Task: estimate the r²SCAN result for substitutional Cl at the O site in orthorhombic Hf0.5Zr0.5O2 between TiN(111) electrodes with an excess of 5.6 O per nm² (1.6 Å from the outermost atomic plane of the electrode at interface 2, coordinated by 3 Ti and 1 Zr, 6.3×10¹³ cm⁻²) (remark: one site in one model; the oxide holds a little charge at the Fermi level; only its sign was checked against measurements).
Answer: ΔΦB,n (> 0 when the effective work function increases) -0.10 eV

Task: estimate the optB88-vdW//r²SCAN+rVV10 result for the reaction BuCHCH2 → C6H11* + H* (by C-H scission, with the H going to the surface's N; BuCHCH2 = 1-hexene) on bare TiN(100) surface (1.16 nm² surface unit cell) (remark: r2SCAN+rVV10 missed its lab check on barriers).
Answer: ETS relative to the separated reactants 0.37 eV

Q: What does ωB97M-V//ωB97X-D3(BJ) give for gaseous HfEt(NMe2) (name: (dimethylamido)(ethyl)hafnium) (remark: the spin-orbit correction may lower a closed shell slightly too much)?
A: The ground-state multiplicity is 1.

Task: estimate the r²SCAN+rVV10 result for the etch step (*Ge)2(*SiH)Ge(OH) + H2O(g) → (*Ge)2Ge(OH)2 + *SiH2 (H2O breaking the Ge-Si dimer bond) on Si0.5Ge0.5(100)-(2×1) with its dimer atoms each bearing one H (surface unit cell of 1.22 nm²) (remark: one random arrangement of the alloy).
Answer: Ge-O separation at the saddle point (bond formed in the reaction) 2.13 Å, Si-H separation at the saddle point (bond formed in the reaction) 2.32 Å, interatomic O-H distance in the activated complex (bond cleaved by the reaction) 1.00 Å, interatomic Ge-Si distance in the activated complex (bond cleaved by the reaction) 3.24 Å and lower bound on the imaginary frequency of the transition state 156 1/cm

Task: estimate the ωB97X-D3(BJ) result for gaseous RhH(MeCp)I.
Answer: dipole moment 6.23 D

Q: What does transition-state theory on ωB97M-V//r²SCAN+rVV10 give for the ligand transfer F* + SiCl4 → Cl* + SiFCl3, which hands Cl to a top Hf atom (originally bonded to 6 F) on non-crystalline HfF4 (surface unit cell of 1.39 nm²) (remark: r2SCAN+rVV10 missed its lab check on barriers; one site of one small amorphous model)?
A: The log10(rate/s⁻¹) per free site, from the gas at 1 Torr and 150 °C is -2.2, the log10(rate/s⁻¹) per free site, from the gas at 1 Torr and 250 °C is -1.7, the log10(rate/s⁻¹) per free site, from the gas at 1 Torr and 350 °C is -1.4, the lg(k/s⁻¹) at 150 °C, reactant already adsorbed is 3.1, the lg(k/s⁻¹) at 250 °C, reactant already adsorbed is 4.6 and the lg(k/s⁻¹) at 350 °C, reactant already adsorbed is 5.6.

Task: estimate the rev-vdW-DF2 result for an ordered monolayer of the silanetriol C12H12O3Si (O-H* + R-Si(OH)3 → O-Si(OH)2R* + H2O, R = biphenyl-4-yl) on α-quartz SiO2(0001) surface with a geminal silanol density of 9.7 nm⁻² (3.25 molecules/nm², 2 per cell) (remark: this kind of calculation missed its lab check; such tilts were far too large; the silanes aren't cross-linked).
Answer: avg. tail tilt vs. surface normal 38.5 degrees

Q: What does r²SCAN ΔSCF give for the nearest metal to an H on metal at an O vacancy holding one H (charge -1; with two electrons trapped on metals) in amorphous In-Zn oxide (In:Zn = 1:5) (remark: not checked against measurements; a learned potential made the glass; without the cell's charged background, about 0.2 eV higher per unit of positive charge; most sites may ionize in a larger cell; most sites are probably less stable than at charge +1)?
A: The average Zn 2p chemical shift at 4 zinc sites from the mean zinc binding energy in the defect-free film is 0.36 eV, the Zn 2p binding energy minus its mean value in the defect-free film (minimum over 4 Zn sites) is -0.11 eV and the highest Zn 2p core-level shift among 4 Zn sites, relative to the mean Zn 2p binding energy of the defect-free film is 0.65 eV.